compound & space group & case & theory & remark & result \\
\hline
polycrystalline CsCl-type RhAl interconnect line with a 1 nm nonconducting liner & - & trench twice as deep as wide, 295 K, diffuse walls, grain length three times the conductor's width & r2SCAN + a Boltzmann-Landauer line model & not checked against measurements; some of the line model's inputs missed their lab checks; the grain boundaries' resistance may not be converged & R/L (w$_{trench}$ = 12 nm) 1360 Ω/μm \\
wurtzite Al$_{0.75}$Sc$_{0.25}$N with 8.33% Y on the cation sublattice & - & (0001) film, -2% biaxial strain, one Al$_{32}$Sc$_{12}$Y$_4$N$_{48}$ SQS & LDA & not checked against measurements & static dielectric constant perpendicular to c at fixed strain 9.93; ε$_{zz}$ (static, z ∥ c) at constant strain 12.73 \\
clean tungsten (110) surface & - & reaction [C5H14NSi]* + AlCl3 → Cl* + [C5H14NSi]AlCl2* at a full inhibitor layer of (dimethylamino)trimethylsilane (bound by SiMe3(NMe2) → SiC5H14N* + ½ H2; 2.0 per nm²), in-plane cell area 1.48 nm², pressure of the gas 10 Pa & transition-state theory on rev-vdW-DF2//r2SCAN+rVV10 & not checked against measurements; a higher saddle may lie on the way; from a constrained structure, not a true saddle; with estimated vibrations & log10 of the first-order rate constant for reaction of the adsorbed species, in s⁻¹, at 250 °C -3.4 \\
CoSi$_2$ & Fm-3m & free-standing (110) nanofilm (thickness 1.13 nm), 6 layers of atoms, upper face decorated with ordered fluorine adatoms (5 nm⁻²), J ∥ [1-10], T = 300 K, decomposed by projected weight in spheres around the atoms & r2SCAN & - & ballistic conductance projected onto the F adsorbate, normalized to the total 0.8 %; proportion of the total ballistic conductance G$_{bal}$ on the Co and Si atoms of plane 1 from the top 18.4 %; proportion of the total ballistic conductance G$_{bal}$ on the Co and Si atoms of plane 2 from the top 14.8 %; proportion of the total ballistic conductance G$_{bal}$ on the Co and Si atoms of plane 3 from the top 14.4 %; proportion of the total ballistic conductance G$_{bal}$ on the Co and Si atoms of plane 4 from the top 14.9 %; proportion of the total ballistic conductance G$_{bal}$ on the Co and Si atoms of plane 5 from the top 14.4 % \\
oxidative addition reaction W(CO)$_5$ + CH$_3$CH$_2$I → W(C$_2$H$_5$)I(CO)$_5$ in the gas phase & - & - & r2SCAN-D4//ωB97X-D3(BJ) & the same calculation in ωB97M-V missed its lab check on transition metals' reaction enthalpies & reaction enthalpy ΔH$_r$ (298 K) -59.1 kJ mol⁻¹ \\
free pair of neutral krypton and lutetium atoms & - & lowest-energy electronic state found & scalar-relativistic r2SCAN & - & energy of the HOMO with the atoms 1.4 Å apart -2.94 eV; energy of the HOMO with the atoms 1.5 Å apart -2.61 eV; energy of the HOMO with the atoms 1.6 Å apart -2.43 eV; energy of the HOMO with the atoms 1.8 Å apart -2.30 eV; energy of the HOMO with the atoms 2 Å apart -2.29 eV; energy of the HOMO with the atoms 2.2 Å apart -2.31 eV \\
Si0.5Ge0.5(100)-(2×1), with one H on each dimer atom & - & Cl atom (bonded to Al; one of 3 alike) of intact adsorbed AlCl3, coverage 0.82 per nm² & PBEsol ΔSCF on r2SCAN+rVV10 geometries & its lab check passed, but had no case like this; one random arrangement of the alloy & binding energy E$_b$ of the chlorine 2p3/2 level with respect to the vacuum level of the surface without adsorbates (calibrated to one measured line) 203.81 eV \\
amorphous form of Ga$_2$O$_3$ & - & Ga atom (bonded to 5 O; 2.84 Å from the defect) at interstitial H (charge +1; as a hydroxyl; nearest metals Ga at 2.3 Å, Ga at 2.3 Å, Ga at 2.8 Å, Ga at 2.8 Å and Ga at 3.2 Å) & HSE06 on r2SCAN geometries & such values missed their lab check; a learned potential made the glass & ⁷¹Ga quadrupolar coupling constant C_Q -12.2 MHz \\
amorphous In-Ga oxide (In:Ga = 3:1) & - & O atom (bonded to 2 In and 1 Ga; 2.75 Å from the defect) at an O vacancy holding one H (charge +1; as H on metal; the missing O was bonded to 3 In and 1 Ga; nearest metals Ga at 1.8 Å, In at 2.3 Å, In at 2.4 Å, In at 2.8 Å and In at 3.7 Å) & HSE06 on r2SCAN geometries & such values missed their lab check; a learned potential made the glass & ¹⁷O NMR quadrupolar coupling parameter C_Q 4.36 MHz \\
gas-phase reaction SiH3(NMe2) → SiH2 + HNMe2 & - & - & ωB97M(2)//PBE0-D3(BJ) & not checked against measurements & ΔrH(298 K) 274.4 kJ mol⁻¹ \\
ZrO$_2$:(Sc,Ta) in the polar Pca2₁ phase, on 3.12% and 3.12% of cation sites respectively & - & fully relaxed, single Zr$_{30}$ScTaO$_{64}$ SQS & PBEsol & not checked against measurements & Hill-averaged bulk modulus 206 GPa; isotropic aggregate shear modulus, (G$_V$ + G$_R$)/2 103 GPa \\
La,Ge-codoped polar orthorhombic (Pca2_1) ZrO$_2$ with La on 6.25% and Ge on 3.12% of the cation sites and compensating vacancies on 1.56% of the O sites & - & fully relaxed, one Zr$_{29}$La$_2$GeO$_{63}$ special quasirandom structure (SQS), single-domain, x_1 along the long axis and x_3 along P, with P referenced to fluorite & LDA & not checked against measurements & elastic stiffness C$_{11}$ 345 GPa; elastic stiffness C$_{22}$ 381 GPa; elastic stiffness C$_{33}$ 381 GPa; elastic stiffness C$_{23}$ 139 GPa; elastic stiffness C$_{13}$ 128 GPa; elastic stiffness C$_{12}$ 146 GPa \\
an isolated pair of neutral Ni and As atoms & - & lowest electronic state found, relative to the separate atoms & scalar-relativistic PBE0 & not checked against measurements & interaction energy at a separation of 1.2 Å 34.49 eV; interaction energy at a separation of 1.3 Å 20.57 eV; interaction energy at a separation of 1.4 Å 11.93 eV; interaction energy at a separation of 1.5 Å 6.352 eV; interaction energy at a separation of 1.6 Å 2.869 eV; interaction energy at a separation of 1.8 Å -0.521 eV \\
decomposition of SiClN(CH$_3$)$_2$* into SiN(CH$_3$)$_2$* and Cl* over Si/Ti-terminated TiSi$_2$(131) in the C54 phase (lattice constants ordered a < b < c) & - & - & harmonic transition-state theory on RPBE//rev-vdW-DF2 & no saddle, as the path falls straight to the products; a reactant or product has no intact minimum & log₁₀(k_−1/s⁻¹), reverse step, per site with θ = 1 for each reacting adsorbate, T = 300 °C 7.4 \\
pyrrole adsorbed on bare monoclinic WO3(001) & - & coverage 0.92 per nm², intact & r2SCAN+rVV10 & - & length of the shortest adsorbate-to-surface C-W bond 2.84 Å; length of the shortest N-H···O H-bond, measured from the adsorbate H atom to the acceptor 2.09 Å; largest C-C bond length change upon adsorption 0.018 Å; largest Δd(C-N) on adsorption -0.017 Å \\
ZnO & - & F–vacancy complex (F$_{O}$–Vac$_{Zn}$), charge 0, spin 1/2, about C1 symmetry, nucleus: Zn with 4 O at 1.94 to 2.00 Å, 2.0 Å from the atom with the most spin, the lower in isotropic coupling's size of 2 such & PBEsol on HSE06 geometries & the isotropic part lacks core polarization & ⁶⁷Zn Fermi contact parameter a -13.1 MHz; axial component (A∥ − A$_{iso}$)/2 of the ⁶⁷Zn hyperfine tensor -1.68 MHz \\